GGA-PBEsol gives Pt4CoCuAl6 (space group I4/mmm) (-1% biaxial strain in the (001) plane) a volume of 14 Å³ per atom.

DFT-LDA predicts that MnFe3PtCo (space group No. 25) (remark: doubtful) has a formation energy of 0.0 eV per atom.

DFT-LDA predicts that Cr4Zn2CAs (space group No. 164) has a density of states within about 0.2 eV of the Fermi level of 0.991 states/eV per atom, a spin polarisation near the Fermi level of 4.05 % and a largest spin moment on one atom of 0.386 μB.

PET-MAD-S 1.6+D3(BJ) (machine-learned potential) gives C6H5BrN2 (space group P-1) a volume of 12 Å³ per atom.

SCAN0 gives BaScAgSe3 (space group No. 11) (under biaxial strain of -1.6% in the (001) plane) a calculated band gap of 2.4 eV.

GGA-PBEsol predicts that PtCuO2 (space group No. 10) (cell parameters taken from PtAgO2) has a mean distance to the nearest neighbour of 2.025 Å and a mean distance from the Cu site to its 2 nearest neighbours of 2.025 Å.

r2SCAN+rVV10 gives Cu6GaSb (space group No. 25) a density of states within about 0.2 eV of the Fermi level of 0.259 states/eV per atom.

GGA-PBEsol predicts that Cs2IrBr5 (space group P4/mmm) has a magnetic moment of 0.0 μB per atom.